First-principles data

In experiments on Cu2ZnSnS4 (I-42m), a = 5.427, c = 10.848 Å (kesterite, powder, X-ray diffraction) and the density is 4.54 g/cm³ (kesterite, powder, measured density, not X-ray, direct density measurement).
Q: What does r²SCAN give for stannite Cu2ZnSnS4?
A: The unit cell dimension a is 5.404 Å, the unit-cell edge length c is 10.85 Å, the density is 4.604 g/cm^3, the mean distance to the closest neighbouring atom is 2.320 Å and the average bond length from S to its 4 closest atoms is 2.345 Å.

Task: estimate the r²SCAN result for CuYTe2 in I-42d.
Answer: hole effective mass mh* harmonically averaged over directions 1.960 m₀

Q: What does vdW-DF-cx give for LaNiAs in P63/mmc?
A: The formation energy per atom is -1.04 eV per atom.

Q: What does HSE06+D3(BJ) give for ScSb3Se2Te4 in Pm?
A: The calculated Eg is 0.82 eV.

Task: estimate the HSE06 result for TiPdNiIn in F-43m (remark: without LO-TO splitting).
Answer: top zone-centre optical mode 204 1/cm

Q: What does HSE06 give for RuZn2Ga in P63/mmc?
A: The formation energy per atom is -0.17 eV per atom.

Q: What does PBEsol give for YScAu2Ga2 in P-3m1?
A: The K0 is 106 GPa.

Q: What does PET-MAD-S 1.6 (machine-learned potential) give for MgHg4Se5 in R3m?
A: The modulus of rigidity (Hill average) is 13.50 GPa, the aggregate Young's modulus Y (VRH) is 36.92 GPa, the C11 is 69.62 GPa, the C12 is 37.88 GPa, the C13 is 32.21 GPa and the C33 is 73.93 GPa.

Q: What does r²SCAN give for FeAu2Sb in I4/mmm (remark: not the ground state)?
A: The formation energy per atom is 0.26 eV per atom.

Q: What does AK13 give for Ba4SrO5 in I4/m (+3.38% shear strain between [110] and [001])?
A: The mean high-frequency relative permittivity is 3.650 and the isotropically averaged refractive index n(λ → ∞) is 1.910.

Q: What does LDA give for Zr4AgZn in P4/mmm (remark: doubtful: it includes the strain energy of another functional's geometry)?
A: The formation energy per atom is -0.13 eV per atom.

Task: estimate the r²SCAN result for InAl3N4 in R3m.
Answer: unit cell dimension a 3.191 Å, unit-cell edge length c 31.68 Å, density 4.490 g/cm^3 and mean distance to the closest neighbouring atom 1.908 Å

Q: What does r²SCAN-L give for HfZr3In2 in P-3m1?
A: The atomic volume is 22.2 Å³/atom.

Task: estimate the PBEsol result for NaYAs2O7 in C2 (+2% uniaxial strain along [100], other dimensions held).
Answer: calculated Eg 3.63 eV

Task: estimate the r²SCAN result for Mg2BeHgZn2Te3S3 in P1.
Answer: mean high-frequency relative permittivity 6.433 and isotropically averaged refractive index n(λ → ∞) 2.536

Q: What does vdW-DF2 give for KSrP in F-43m?
A: The formation energy per atom is -0.85 eV per atom.